{"formula": "N3 Ti1 Zr2", "sg": "Immm", "case": "isolated C impurity", "xc": "r2SCAN meta-GGA", "solution energy of C on the N site [eV]": -1.35, "heat of solution of carbon on the nitrogen sublattice at the solubility limit [eV]": -0.08, "change in supercell volume on replacing one nitrogen atom with carbon [Å^3]": 1.9}
{"formula": "Be2PH", "sg": "Pm", "xc": "HSE06 hybrid DFT", "formation energy from the elements [eV per atom]": -0.2}
{"formula": "Cu1 Ir2", "sg": "P-3m1", "xc": "r2SCAN meta-GGA", "average volume per atom [Å³/atom]": 13}
{"formula": "Ca2AlCrO5", "sg": "Ima2", "xc": "HSE06 hybrid DFT", "calculated E_gap [eV]": 4.0}
{"formula": "F8 Hf1 Sn2", "sg": "C2/m", "xc": "r2SCAN+rVV10", "formation energy from the elements [eV per atom]": -3.2}
{"formula": "As2 Mn1 Ti1", "sg": "P-3m1", "xc": "r2SCAN meta-GGA", "formation energy from the elements [eV per atom]": -0.8}
{"formula": "zinc-blende CoO", "sg": "F-43m", "xc": "r2SCAN meta-GGA", "calculated density [g/cc]": 5.44, "measured": "CoO (NaCl structure, Fm-3m): density 6.438 g/cm³"}
{"formula": "La3GaO6", "sg": "Cmc21", "xc": "HSE06 hybrid DFT", "calculated direct band gap [eV]": 5.65}
{"formula": "Cl6 Cs2 Mn1", "sg": "Fm-3m", "xc": "r2SCAN+U+rVV10", "incompressibility [GPa]": 16}
{"formula": "Al7 La24 Mo1 O48", "sg": "Cm", "xc": "HSE06 hybrid DFT", "calculated density [g/cc]": 5.84, "energy relative to competing phases [meV/atom]": 42}
{"formula": "Al15 B1 C8 S8", "sg": "C2", "xc": "r2SCANh", "net spin moment [Bohr magnetons per atom]": 0.0}
{"formula": "ordered Hf0.5Zr0.5AuGa", "sg": "P-6m2", "case": "(0001) surface plane", "xc": "r2SCAN meta-GGA", "non-dissociative NH3 adsorption energy with the r2SCAN functional [eV]": -1.51}
{"formula": "α-Ga2O3", "sg": "R-3c", "case": "start: r²SCAN, carriers: electrons", "xc": "G0W0 from r2SCAN, with spin-orbit coupling where it matters, at 300 K", "conduction-band density of states mass from G₀W₀ [m₀]": 0.25}
{"formula": "Cs1 In5 S8", "sg": "C2/m", "xc": "r2SCAN+rVV10", "calculated density [g/cc]": 4.77, "energy relative to competing phases [meV/atom]": -4, "energy of cohesion [eV per atom]": 3.66}
{"formula": "delta-HfN", "case": "(100) surface plane", "xc": "the study of adsorption in HSE06+D4 (starting from r2SCAN's structures)", "E_ads(O) from HSE06+D4 [eV]": -1.34}
{"formula": "Ge1 Mo1 Sc1", "sg": "Pnma", "xc": "r2SCAN meta-GGA", "net spin moment [Bohr magnetons per atom]": 0.0}